Q: What does DFT-PBEsol give for a Ga<sub>Zn</sub> center in MnZn [Pm-3m, #221] (with 25% gallium)?
A: The lattice constant a is 2.929 Å, the mean distance from the doped site to its 8 nearest neighbours is 2.537 Å and the change in volume per atom is -0.716 %.

Task: estimate the DFT-PBEsol result for Ga at the Ge position in a sheet of BiGeSbTe₄ (substitution level 1/4).
Answer: lattice constant a 4.213 Å, height between the outermost atoms 11.01 Å, mean distance from the doped site to its 3 nearest neighbours 2.763 Å and change in area per atom -0.223 %

Task: estimate the DFT-PBE result for Ti4H5 [P-42m].
Answer: lattice constant a 4.237 Å and lattice constant c 4.551 Å

Task: estimate the DFT (r2SCAN) result for LiPd<sub>7</sub> [Fm-3m, #225].
Answer: lattice constant a 7.766 Å

Q: What does DFT (r2SCAN) give for a C<sub>N</sub> center (next to 2 Ga and 2 Sc) in ScGa<sub>3</sub>Al<sub>2</sub>N<sub>6</sub> [Cm, #8] (with 16.7% carbon)?
A: The lattice constant a is 11.92 Å, the lattice constant b is 3.155 Å, the lattice constant c is 7.779 Å, the mean distance from the doped site to its 4 nearest neighbours is 2.060 Å and the change in volume per atom is 2.043 %.

Q: What does DFT-PBEsol give for a (001) film of CeTe (about 12 Å thick)?
A: The lattice constant a is 4.407 Å, the mean distance to the nearest neighbour is 3.087 Å and the height between the outermost atoms is 9.865 Å.

Q: What does DFT-PBE give for Ag<sub>3</sub>ClBr<sub>2</sub> [P-3m1, #164]?
A: The lattice constant a is 4.083 Å and the lattice constant c is 9.959 Å.

Task: estimate the DFT-PBEsol result for a W<sub>Mo</sub> center in bcc Mo (with 6.25% tungsten).
Answer: lattice constant a 3.132 Å, mean distance from the doped site to its 8 nearest neighbours 2.714 Å and change in volume per atom 0.084 %